Simulation summary

crystal	system	functional	remark	stable defect charge at EF − EV = 0, with EV that of Al0.25Ga0.75N [e]	q(EF = E_CBM), Al0.25Ga0.75N [e]
interfacial N dangling bond backed by two Ga and one Al, with F added, in Si3N4 on the polar faces of Al0.25Ga0.75N	N-face Al0.25Ga0.75N(000-1)/Si3N4, interface no. 2, 1.0 Å on the Al0.25Ga0.75N side	HISS	one site in one model; shallow levels aren't counted; a lower structure may be missing; the passivant doesn't stay bonded at the defect; the defect moves or rebonds away from this site; a nearby site is lower; a lower state of another sort isn't counted; its depth differs with its charge	0.00	-2
N vacancy near the SiO2/polar-Al0.25Ga0.75N interfaces	5.8 Å into the Al0.25Ga0.75N from interface 2 (N-face (000-1) Al0.25Ga0.75N against SiO2), site bonded to 2 Al + 2 Ga	r²SCAN	one site in one model; shallow levels aren't counted; includes a wider rearrangement of the stack	3	0.00